DFT results

Calculations on the arsenic-platinum pair (AsSi–PtSi) in Si (charge -1, spin 1, about C3v symmetry, nucleus: Pt with 3 Si at 2.31 Å and 1 As at 2.42 Å, part of the defect and with the most spin) with r2SCAN on HSE06 geometries (remark: the ground state is unsure; sensitive to the k-mesh) yield a net spin on the atom (in its Voronoi cell) of 0.430 electrons.